Li2ScSbS4 (P2/m, monoclinic)
functional: HSE
harmonic average of the effective mass of holes over crystal directions: 0.306 m0

BaMgS2 (Pmmn, orthorhombic)
functional: GGA-PBEsol
harmonic average of the effective mass of holes over crystal directions: 0.565 m0
G_H: 26.93 GPa
isotropic Young's modulus in the Voigt–Reuss–Hill (VRH) scheme: 69.11 GPa
polycrystalline Poisson's ratio ν (Hill average): 0.283
polycrystalline longitudinal sound velocity: 4.843 km/s

Na2AgBi3ZrS8 (C2/m, monoclinic)
functional: mBEEF
harmonic average of the effective mass of holes over crystal directions: 0.358 m0

Zn2Hg2S3Se (Pm)
functional: r²SCAN
remark: doubtful
harmonic average of the effective mass of holes over crystal directions: 0.694 m0

InSbSe (Pm, monoclinic)
functional: rVV10
harmonic average of the effective mass of holes over crystal directions: 0.503 m0
G_H: 9.61 GPa
isotropic Young's modulus in the Voigt–Reuss–Hill (VRH) scheme: 25.20 GPa
polycrystalline Poisson's ratio ν (Hill average): 0.311

Zn2HfO4 (Pbam, orthorhombic)
functional: LDA
harmonic average of the effective mass of holes over crystal directions: 1.337 m0

Mo2SeTe3 (Cm, monoclinic), 2D slab, 1 layer
functional: v2-sregTM
harmonic average of the effective mass of holes over crystal directions: 0.699 m0

InGaS2 (C2/c, monoclinic)
functional: LDA
harmonic average of the effective mass of holes over crystal directions: 0.564 m0

ScBiSb2Se6 (Cm, monoclinic), 2D slab, 1 layer
functional: LDA
harmonic average of the effective mass of holes over crystal directions: 0.775 m0

LaH2I (P-3m1)
functional: LDA (VWN)
harmonic average of the effective mass of holes over crystal directions: 1.130 m0

Mg2Cd3STe4 (Cm, monoclinic)
functional: vdW-DF2
remark: doubtful
harmonic average of the effective mass of holes over crystal directions: 0.266 m0

W2Mo3S2Se8 (Cm, monoclinic)
functional: HSE12s
harmonic average of the effective mass of holes over crystal directions: 0.768 m0

InGaAl2P2As2 (Cm, monoclinic)
functional: GGA-PBEsol
harmonic average of the effective mass of holes over crystal directions: 0.261 m0
highest zone-center phonon frequency of the computed cell: 405.3 1/cm

SnGeS2Se2 (Cm, monoclinic), 2D slab, 1 layer
functional: r2SCAN+D3(BJ)
harmonic average of the effective mass of holes over crystal directions: 0.542 m0

Rb6BiAsS8 (P-43m, cubic)
functional: GGA-PBEsol
harmonic average of the effective mass of holes over crystal directions: 2.544 m0
highest zone-center phonon frequency of the computed cell: 377.4 1/cm

Mg3SnSe4 (I-42m, tetragonal)
functional: r²SCAN
harmonic average of the effective mass of holes over crystal directions: 0.744 m0